DFT results

rev-vdW-DF2 gives Hf2TeSe6 (P-31m) a lowest optical phonon at the zone centre (negative if imaginary) of 38.48 cm⁻¹.